1. hydroxyl-covered α-Al₂O₃(0001) surface bearing 15.3 bridging OH groups nm⁻², reaction O-H* + V(NMe2)4 → O-V(NMe2)3* + HNMe2 (first ligand exchange), 1.37 nm² cell: HSE06-D3(BJ)//r2SCAN+rVV10 (remark: r2SCAN+rVV10 missed its lab check on barriers) forward reaction barrier from the adsorbed state 1.27 eV, TS energy vs. separated reactants 0.38 eV, reverse barrier from the adsorbed products 1.92 eV, E_a,overall incl. desorption (largest energy increase from any state to a later one) 1.27 eV
2. In+Lu co-substituted rocksalt AlN (cation-site fractions: 8.33% In, 8.33% Lu), stress-free, one quasi-random Al40In4Lu4N48 cell: DFT-r2SCAN (remark: not checked against measurements) a-axis lattice parameter 4.181 Å
3. Cl adsorbed on clean Ru(10-10), coverage 13.1 nm⁻², reaction Cl(g) → Cl(surface), 0.92 nm² cell: rev-vdW-DF2//r2SCAN+rVV10 (remark: r2SCAN+rVV10 missed its lab check; a rebuilt layer, which a real surface needn't reach; r2SCAN+rVV10's magnetism here may be an artefact) coverage-averaged reaction energy, 0 → this coverage -3.12 eV
4. h-BN (P63/mmc), Be on B's site, at the measured lattice, charge 0, spin 1/2, about C2v symmetry, nucleus: N with 2 B at 1.41 Å and 1 Be at 1.54 Å, 2.69 Å from the atom with the most spin, mean of 2 alike: DFT-HSE06 isotropic hyperfine parameter A_iso of ¹⁴N 1.68 MHz, ¹⁴N dipolar HFCC A_dip (A∥ = A_iso + 2A_dip) 2.71 MHz, ¹⁴N NQCC -2.25 MHz, η_Q 0.52, net spin within the atom's Voronoi cell 0.054 electrons, s-orbital spin population in the atom's PAW sphere 0.001 electrons
5. Si(110) slab with H atoms on the remaining surface sites, band of the symmetric Si-H stretch of SiH3 bonded to Ge (one mode per cell) at the reacting site after the step Si2H6(g) → SiH3* + SiH3* (at two bonded surface atoms (bare Si and bare Ge)), 1.3 nm² cell: r2SCAN+rVV10 (remark: not checked against measurements; the product may have lower forms) IR intensity per cell with the field normal to the surface 34 km/mol
6. In/La co-doped zinc-blende AlN (12.5% In and 12.5% La, as fractions of cation sites), stress-free, one quasi-random Al36In6La6N48 cell: r2SCAN+rVV10 average Bader charge of Al 2.48 e, average Bader charge of La 1.80 e, average Bader charge of In 1.48 e, average Bader charge of N -2.27 e
7. cation-codoped polar orthorhombic ZrO₂ containing Sr (6.25% of cation sites) and Mo (6.25% of cation sites), stress-free, one quasi-random Zr28Sr2Mo2O64 cell, uniform polarization reversal with the polar and spacer layers swapping roles: HSE06 on r2SCAN+rVV10 geometries calculated energy band gap (at the transition state) 3.33 eV
8. W₂C (ditungsten carbide) (P-31m, trigonal), point defect Zn_W: DFT-r2SCAN (remark: not checked against measurements) defect formation energy of dissolved Zn, chemical potentials fixed by bulk Zn and bulk W 1.14 eV
9. Si dangling bond (backed by two O and one Si) with added Br near the interface of SiO2 on Si(001) (model 2), 0.9 Å into the amorphous SiO2 from interface 1: DFT-r2SCAN (remark: one site in one model; shallow levels aren't counted; a lower structure may be missing; its depth differs with its charge) charge state of lowest formation energy over the whole Si band gap 0.00 e
10. Ti on Ta's site in a stack of amorphous Ta2O5 between TiN(001) electrodes with 5.2 more O per nm², 2.6 Å from the electrode's outer plane at interface 1, at a site bonded to 1 N + 6 O, 8.6×10¹³ per cm²: DFT-HSE06 (remark: one site in one model; a hybrid's energy for a metal is a doubtful reference; not checked against measurements) formation energy at the electrode's Fermi level (against hcp Ti and bcc Ta) -0.22 eV
11. Ga substituting for Al at the Σ7 (321)[-111] symmetric tilt grain boundary in fcc Al, one Ga atom per 0.30 nm² of boundary, pulled along its normal at 0 K with the lateral lattice held, 52-site bicrystal 4.9 Å across at its narrowest with boundaries 14 Å apart, strain counted from the clean bicrystal's length, tension positive: DFT-r2SCAN tensile stress at 18% strain 8.9 GPa, tensile stress at 18.75% strain 9.1 GPa, tensile stress at 19.5% strain 6.5 GPa, tensile stress at 21% strain 6.8 GPa, tensile stress at 24% strain 7.7 GPa
12. gas-phase dissociation MgCp(NEt2)⁺ → Mg(NEt2)⁺ (rearranged) + Cp: ωB97M-V//ωB97X-D3(BJ) (remark: not checked against measurements) energy change on dissociation at 0 K 3.41 eV
13. amorphous 4:1:1 indium-gallium-zinc oxide, metal atom (of those within 4 Å) whose 1s level changes most at an O vacancy (charge +2): HSE06 ΔSCF on r2SCAN geometries (remark: not checked against measurements; a learned potential made the glass; some sites include a lasting rearrangement of the glass) 1σ scatter in ΔE_B(Zn 2p) over 7 sites where the atom is Zn 0.23 eV
14. HfO2 on Si(001), O atom (bonded to 4 Hf at 2.09 to 2.26 Å; 2.5 Å from the defect's centre; 3.9 Å into the amorphous HfO2 from the interface) at an O vacancy (charge 0; 5.3 Å into the amorphous HfO2 from the interface) in a stack: PBEsol ΔSCF on HSE06 geometries (remark: atoms' shifts narrowly missed their lab check; one small model of the interface) O 1s core-level shift with respect to the mean binding energy in the interior of a-HfO₂ without the defect -0.11 eV, initial-state contribution to the O 1s core-level shift relative to the mean line position inside defect-free amorphous HfO₂ 0.03 eV, total minus initial-state O 1s BE shift, both measured from the mean line inside the amorphous HfO₂ with the defect absent -0.14 eV
15. clean W(110), Cl atom (in AlCl2; bonded to Al) of the adsorbed product of the step AlCl3 → AlCl2* + Cl*, coverage 0.88 per nm²: PBEsol ΔSCF on r2SCAN+rVV10 geometries (remark: not checked against measurements; the product may have lower forms) ΔBE(Cl 2p3/2) vs. Cl bonded to Al in AlCl₃(g) (adsorbate-free surface work function Φ added) -3.07 eV
16. aqueous-phase Si–O bond-breaking reaction between H₃PO₄ and Si(OH)₃-OH, no further explicit waters, etchant at 1 mol/L, associative path: PBE0-D3(BJ)/SMD//B3LYP-D4 (remark: this method missed its lab check) ΔG of the reactant complex vs. separated reactants (25 °C) 9.9 kJ mol⁻¹, Gibbs free energy of the first transition state (Si-O bond formation and H transfer) relative to the separated reactants at 25 °C 55.8 kJ mol⁻¹, Gibbs free energy of the first intermediate (adduct) relative to the separated reactants at 25 °C 35.7 kJ mol⁻¹, ΔG(separated reactants → adduct Int2) at 25 °C 33.4 kJ mol⁻¹, free energy of the second transition state (Si–O bond breaking) relative to the isolated reactants at 25 °C 35.8 kJ mol⁻¹, Gibbs free energy of the product complex relative to the separated reactants at 25 °C -1.7 kJ mol⁻¹
17. N adsorbed on clean Rh(111), coverage 4.0 nm⁻², reaction NH3(g) → N(surface) + 3/2 H2(g), 0.75 nm² cell: r2SCAN+rVV10 (remark: this method missed its lab check; its electronic state is in doubt; r2SCAN+rVV10's magnetism here may be an artefact) coverage-averaged reaction energy, 0 → this coverage 0.50 eV
18. (chd)Ir* + O* -> Ir* + cyclo[CH(O)CHCH₂CH₂CHCH]* on iridium(100), chd: 1,3-cyclohexadiene: harmonic transition-state theory on rev-vdW-DF2 (remark: this method missed its lab check on barriers; the saddle is only one stage's, and another may be higher; DFT didn't follow the whole path) log10 of the forward reaction rate per site in s⁻¹ at unit coverages and 200 °C -11.2, log10 of the forward reaction rate per site in s⁻¹ at unit coverages and 300 °C -7.2, log10 of the forward reaction rate per site in s⁻¹ at unit coverages and 400 °C -4.4, log10 of the reverse rate constant in s⁻¹ at 300 °C, per site at unit coverages -2.3
19. oxygen vacancy (V_O) in amorphous tin zinc oxide with Sn:Zn = 2:1, mean over sites, Fermi level at the conduction band minimum, against ½O2: HSE06 (relaxed in HSE06) (remark: a learned potential made the glass; not checked against measurements; some of its traps are shallow in r2SCAN, and may ionise in a larger cell) E_f (q = 0) 3.27 eV
20. A-lanthana, N_O-Ge_La, in its lowest form at each charge: DFT-HSE06 (remark: an unsure charge correction; not checked against measurements) relaxation volume (charge state +3, electron reservoir at the VBM) 6.9 Å3, ΔV_rel (q = +3, E_F = E_C) 9.4 Å3
21. amorphous indium zinc oxide with an atomic In:Zn ratio of 5:1, In atom (bonded to 6 O; 3.61 Å from the defect) at an O vacancy holding two H (charge +2; as one H on metal and a hydroxyl; the missing O was bonded to 2 In and 1 Zn; nearest metals Zn at 1.9 Å, In at 2.3 Å, In at 2.5 Å, Zn at 2.7 Å and In at 3.4 Å): DFT-r2SCAN (remark: not checked against measurements; a learned potential made the glass; without the cell's charged background, about 0.2 eV higher per unit of positive charge; with the core hole its sign may differ) initial-state indium 1s core-electron binding energy minus its mean value in the film without defects 0.49 eV, initial-state In 1s core-level binding energy shift relative to the same atom in the defect-free structure -0.01 eV
22. CdF₂(111), reaction CdCl2* → Cd vacancy + CdCl2(g) at a top Cd atom (originally bonded to 7 F), 1.50 nm² cell: RPBE//r2SCAN+rVV10 (remark: not checked against measurements) energy required for desorption of the etch product 1.89 eV
23. hydroxyl-covered monoclinic HfO₂(-111) with OH densities of 2.3 nm⁻² (terminal) and 2.3 nm⁻² (bridging), O atom (bonded to C and Ti, and to Hf of the surface; one of 2 alike) of intact adsorbed Ti(OiPr)4, coverage 0.57 per nm²: r2SCAN on r2SCAN+rVV10 geometries Bader charge on O in the ground state -1.20 e, QTAIM charge of O in the presence of the core hole, including the hole's charge -0.73 e, increase in the adsorbate's Bader electron population with the core hole (an overestimate of the charge transfer) 0.20, range of initial-state O 1s core-level shifts among like atoms (max − min) 0.07 eV
24. wurtzite gallium nitride (P6₃mc, hexagonal), O_N-Fe_Ga, charge +1, spin 5/2, about Cs symmetry, nucleus: N with 1 Fe at 1.94 Å and 3 Ga at 1.95 to 1.96 Å, 1.94 Å from the atom with the most spin, mean of 2 alike: r2SCAN on HSE06 geometries ¹⁴N NQCC -0.65 MHz, net spin within the atom's Voronoi cell 0.209 electrons
25. amorphous 2:3:1 indium-gallium-zinc oxide, O atom (neighbours Ga at 1.82 Å (which has 4 O), Ga at 1.84 Å (4 O), In at 2.25 Å (6 O)), defect-free, quenched sample 3, 1 eV broadening, energy scale calibrated to ZnO's measured peak: r2SCAN with a full core hole (remark: such values missed their lab check; a learned potential made the glass) oxygen K-edge photoabsorption onset (defined by σ reaching 0.25 Mb) 532.48 eV, O K-edge XAS intensity-weighted average energy (IWAE, 528–548 eV) 538.60 eV, position of the 1st of 2 absorption peaks at the O K edge 535.1 eV, O K-edge XAS peak position (peak 2 of 2) 537.9 eV
26. amorphous 1:3:6 indium-gallium-zinc oxide, O atom (bonded to 1 In, 1 Ga and 2 Zn at 1.86 to 2.18 Å), defect-free, quenched sample 7: r2SCAN with semicore states (remark: such values missed their lab check; a learned potential made the glass) ¹⁷O quadrupole coupling C_Q (eQV_zz/h) 2.69 MHz
27. Co(C5H5)(CO)2 adsorbed on the clean Pd(111) surface, coverage 0.95 per nm², intact: vdW-DF2 (remark: the same calculation in r2SCAN+rVV10 missed its lab check) electronic adsorption energy ΔE_ads, exothermic negative -1.56 eV
28. substitution of Si by Ru at the coherent interface formed by C54 TiSi₂(001) and the O-terminated (0001) surface of α-quartz SiO₂, one solute atom per 0.59 nm², matched at 1:1 surface cells, rotated by 0.1°, SiO2 strained by -2.9% and -3.4%, with a the shortest axis and c the longest: RPBE (remark: the same calculation in r2SCAN missed its lab check; an idealized interface, with no sites tried inside the SiO2; may depend strongly on the coverage; the conductor would break within itself first; the fracture surfaces are metastable; the bare oxygen-rich face may have a lower form) ΔW_sep per solute atom (Rice-Wang), solute on the TiSi₂ fracture surface, negative for embrittlement -0.24 eV
29. amorphous Ga-Zn oxide (Ga:Zn = 1:5), Zn atom (with a share of the trapped electrons; neighbours O at 1.96, 1.97 and 2.04 Å; nearest metal Zn at 2.51 Å; 1.63 Å from the defect) at an O vacancy (charge 0; the missing O was bonded to 1 Ga and 3 Zn; nearest metals Zn at 1.5 Å, Zn at 1.6 Å, Zn at 1.6 Å, Ga at 2.6 Å and Zn at 3.2 Å): DFT-r2SCAN (remark: not checked against measurements; a learned potential made the glass; with the core hole its sign may differ) initial-state zinc 1s core-electron binding energy minus its mean value in the film without defects 0.46 eV, initial-state Zn 1s core-level binding energy shift relative to the same atom in the defect-free structure 0.42 eV
30. amorphous 3:2:1 indium-gallium-zinc oxide, O atom (bonded to 3 In and 1 Ga; 3.27 Å from the defect) at an O vacancy holding one H (charge -1; as H on metal; the missing O was bonded to 1 In, 2 Ga and 1 Zn; nearest metals Ga at 1.8 Å, In at 1.9 Å, Ga at 2.3 Å, Zn at 2.3 Å and Ga at 3.5 Å): LAK on r2SCAN geometries (remark: such values missed their lab check; a learned potential made the glass; metals trap two of the electrons, and in HSE06 such forms are almost never as stable as charge +1) ¹⁷O quadrupole coupling C_Q (eQV_zz/h) 2.57 MHz
31. nitrided SiO2 on the polar faces of 4H-SiC, O atom (bonded to 2 Si at 1.59 to 1.61 Å with an angle of 138°; 4.2 Å from the defect's centre; 3.0 Å into the amorphous SiO2 from the interface at the Si face (0001) of 4H-SiC) at interstitial H (charge +1; 1.4 Å into the amorphous SiO2 from the interface at the Si face (0001) of 4H-SiC) in a stack: r2SCAN ΔSCF on HSE06 geometries (remark: atoms' shifts narrowly missed their lab check; one small model of the interface) O 1s core-level shift with respect to the mean binding energy in the interior of a-SiO₂ without the defect 0.14 eV
32. ordered Hf₀.₅Zr₀.₅O₂ (Pc, monoclinic), W_Hf-C_O, polar orthorhombic phase, Hf and Zr in alternate (001) planes, charge -1, at a 3-fold site of O, C1 symmetry: HSE06 at r2SCAN's lattice bond length r(C–W) in the defect centre 1.785 Å